Calculated properties

## monoclinic Y2O3 (P21/m, No. 11)
r²SCAN+rVV10 results
remark: doubtful: it includes the strain energy of another functional's geometry
total energy with respect to the Ia-3 structure: 65.57 meV/atom

## corundum-type In2O3
DFT-r2SCAN results
remark: doubtful: it includes the strain energy of another functional's geometry
total energy with respect to the Ia-3 structure: 20.53 meV/atom